- LiNiAl2(1 0 3) surface (space group P4/mmm, no. 123), nonmagnetic calculation: r2SCAN WF 3.95 eV
- TaOsB(2 1 0) surface (space group Pnma, no. 62): r2SCAN WF 4.61 eV
- Ag5Ga6O12(1 0 0) surface (space group I-4, no. 82): r2SCAN WF 6.09 eV
- Sc2B3C(20-21) surface (space group P6/mmm, no. 191): r2SCAN WF 3.78 eV
- Nb4VS4(1 1 0) surface (space group I4/m, no. 87): r2SCAN WF 3.59 eV
- TaC(10-10) surface (space group P6_3/mmc, no. 194): r2SCAN WF 3.86 eV; vs lab value: TaC (Fm-3m): work function 3.8 eV
- Mg2Cu3Ga (space group R-3m), (11-23) surface: r2SCAN WF 4.16 eV
- Ba2Si(10-10) surface (space group P-62m, no. 189): r2SCAN WF 1.87 eV